Computed values

Ga$_2$AlAsTe$_3$ (Cm, No. 8), (001) facet, top layer half a plane of Ga, then Te, from the bulk band edges by r²SCAN+rVV10 => ionisation energy 5.09 eV
Sr$_4$SnO$_6$ (strontium tin oxide) (R$\bar{3}$c, No. 167), (02$\bar{2}$1) facet, top layer O (out of Sr$_2$O$_2$), then O and Sr, from the bulk band edges by HSE06 hybrid DFT => ionisation energy 6.00 eV
montroydite (HgO) (Pnma, No. 62), (011) facet, top layer O, then 2 Hg, from the bulk band edges by r²SCAN+rVV10 => ionisation energy 6.53 eV
Cu$_2$ZnSiTe$_2$S$_2$ (C2, No. 5), (001) facet, top layer half a plane of Zn, then Te, from the bulk band edges by r2SCAN meta-GGA => ionisation energy 5.01 eV
marinite Li$_2$Mn(SO$_4$)$_2$, (011) facet, top layer O, then Li, O, S and O, from the bulk band edges by HSE06 hybrid DFT => ionisation energy 7.99 eV
La$_3$NS$_3$ (Pnma, No. 62), (100) facet, top layer LaS, then S, from the bulk band edges by HSE06 hybrid DFT => ionisation energy 5.20 eV
BaSr2O3 (P-3m1), (10-12) surface, ending in BaSr2O3 over BaSr2O3, from the bulk band edges by HSE06 hybrid DFT => ionisation energy 4.43 eV
NaInO$_2$ (sodium indium oxide) (R$\bar{3}$m, No. 166), (0001) facet, top layer half a plane of Na, then O, from the bulk band edges by HSE06 hybrid DFT => ionisation energy 3.24 eV
AuGaO$_2$ (gold gallium oxide) (R$\bar{3}$m, No. 166), (01$\bar{1}$5) facet, top layer half a plane of Au, then O, from the bulk band edges by HSE06 hybrid DFT => ionisation energy 5.23 eV
Sr2V2O7 (P-1), (001) surface, ending in O over O and SrO, from the bulk band edges by HSE06 hybrid DFT => ionisation energy 7.42 eV
Be2Si2As3P (C2), (11-1) surface, ending in BeSiAsP over BeAs, from the bulk band edges by r2SCAN meta-GGA => ionisation energy 5.38 eV
MoSbOF$_9$ (P2$_1$/c, No. 14), (10$\bar{1}$) facet, top layer O, then F, F (out of SbF$_2$), Mo, 2 F, F, F, F, F, O, SbF (out of SbF$_2$), F, SbF$_2$ and Mo, from the bulk band edges by r²SCAN+rVV10 => ionisation energy 9.77 eV
normal spinel MgGa$_2$O$_4$, (110) facet, top layer half a plane of O, then half a plane of Ga, half a plane of O and MgGaO$_2$, from the bulk band edges by HSE06 hybrid DFT => ionisation energy 8.29 eV
SnSe$_2$ (tin selenide) (R$\bar{3}$m, No. 166), (01$\bar{1}$8) facet, top layer Se (out of SnSe$_2$), then SnSe (out of SnSe$_2$) and SnSe$_2$, from the bulk band edges by HSE06 hybrid DFT => ionisation energy 6.81 eV
As2Te3O11 (P-1), (010) surface, ending in O (out of AsTeO) over O, O, AsTe (out of AsTeO) and O, from the bulk band edges by r²SCAN+rVV10 => ionisation energy 7.54 eV
Gd$_4$Al$_4$O$_{11}$ (gadolinium aluminum oxide) (Pm, No. 6), (010) facet, top layer half a plane of Gd$_2$O, then 2 O, from the bulk band edges by HSE06 hybrid DFT => ionisation energy 2.53 eV